First-principles data

HSE03 gives a hexagonal ScNbC2(11-20) slab (P6_3/mmc) (thickness t = 4.8 Å) a density of electronic states g(E) within roughly 0.2 eV on either side of the Fermi level of 0.389 states/eV per atom.

r²SCAN gives the (10-10) surface of LaY2In6 (P6/mmm) (7.4 Å film) (remark: doubtful) a density of electronic states g(E) within roughly 0.2 eV on either side of the Fermi level of 0.644 states/eV per atom.

rMS-RPBEl gives orthorhombic TaPd3 (Pmmn) a density of electronic states g(E) within roughly 0.2 eV on either side of the Fermi level of 0.516 states/eV per atom.

PBEsol gives the (11-20) surface of SrNbO3 (R-3c) (11.4 Å film) a density of electronic states g(E) within roughly 0.2 eV on either side of the Fermi level of 0.351 states/eV per atom.

r2SCAN+SOC gives an orthorhombic TiTa2Mo(010) slab (Immm) (thickness t = 4.6 Å) a density of electronic states g(E) within roughly 0.2 eV on either side of the Fermi level of 1.491 states/eV per atom.

r²SCAN predicts that a (110) film of Hf4C3N (about 11 Å thick ({100} on the underlying cubic axes), with Si for the outermost C) has a density of electronic states g(E) within roughly 0.2 eV on either side of the Fermi level of 0.242 states/eV per atom.

HSE06 gives tetragonal BaCoAuP (P4/nmm) a density of electronic states g(E) within roughly 0.2 eV on either side of the Fermi level of 0.348 states/eV per atom, a spin polarization around the Fermi energy of 21.18 % and a maximum local spin moment of 0.830 μB.

HISS gives a tetragonal Pt3Cu2(110) slab (P4/m) (thickness t = 17.2 Å) a density of electronic states g(E) within roughly 0.2 eV on either side of the Fermi level of 0.487 states/eV per atom.

HSE06 predicts that the (11-20) surface of BaPdGe2 (R-3m) (8.6 Å film) (remark: doubtful) has a density of electronic states g(E) within roughly 0.2 eV on either side of the Fermi level of 0.397 states/eV per atom.

rev-vdW-DF2 predicts that the (100) surface of YNbSn (P4/nmm) (8.3 Å film) (remark: doubtful) has a density of electronic states g(E) within roughly 0.2 eV on either side of the Fermi level of 0.826 states/eV per atom.

AM05 predicts that a monoclinic Ag2Zn3Ga2(001) slab (C2/m) (thickness t = 13.0 Å) has a density of electronic states g(E) within roughly 0.2 eV on either side of the Fermi level of 0.256 states/eV per atom.

r²SCAN predicts that the (100) surface of NpNi2Ge2 (I4/mmm) (8.0 Å film) (remark: not the ground state) has a density of electronic states g(E) within roughly 0.2 eV on either side of the Fermi level of 0.694 states/eV per atom, a spin polarization around the Fermi energy of 26.47 % and a maximum local spin moment of 3.996 μB.

BEEF-vdW predicts that cubic ordered Mg0.5Zn0.5Sc (Fm-3m) has a density of electronic states g(E) within roughly 0.2 eV on either side of the Fermi level of 1.087 states/eV per atom and an average band velocity magnitude at E_F of 2.522 10⁵ m/s.

In experiments on CoPt (CuAuI type, P4/mmm), the ordered moment is 1.6 μB (for Co, atomically ordered). HLE17 gives CoPt (P4/nmm) a density of electronic states g(E) within roughly 0.2 eV on either side of the Fermi level of 1.092 states/eV per atom, an average band velocity magnitude at E_F of 3.275 10⁵ m/s, a spin polarization around the Fermi energy of -73.53 % and a maximum local spin moment of 1.931 μB.

r2SCAN+rVV10 predicts that a tetragonal Y3PdCu2(110) slab (P4/mmm) (thickness t = 4.9 Å) has a density of electronic states g(E) within roughly 0.2 eV on either side of the Fermi level of 0.889 states/eV per atom.

r²SCAN gives a rhombohedral Co3Sn4(10-11) slab (R-3m) (thickness t = 10.3 Å) a density of electronic states g(E) within roughly 0.2 eV on either side of the Fermi level of 0.887 states/eV per atom.